With GGA-PBEsol, we obtain for double perovskite La2ZnPtO6 a shortest distance from Pt to another atom of 2.020 Å.